When a Ga dangling bond (backed by three N) with added SH near the interface of HfO2 on GaN(0001) (0.7 Å into the GaN from its (0001) gallium-face interface with HfO2 (interface 1)) is calculated with HISS (remark: one site in one model; the site was built around H, so may be tight; a lower structure may be missing; the passivant also bonds to other atoms; its depth differs with its charge; not checked against measurements), the passivation reaction energy (negative if exothermic) exchanging atoms with orthorhombic S8 and H2 molecules (Fermi level at mid-gap of GaN) is -0.98 eV and the passivation reaction energy (negative if exothermic) from H2S, releasing 1/2 H2 (Fermi level at mid-gap of GaN) is -0.48 eV.